Compound  Symmetry  Case  Functional  Remark  Top optical phonon [cm-1]
SbNO  Cc, no. 9  (001) in-plane biaxial strain of +1%, no out-of-plane cell relaxation  DFT-PBEsol  without LO-TO splitting  844
CdSnS3  R-3, no. 148  fixed ZnSnS3 cell  rVV10  without LO-TO splitting  340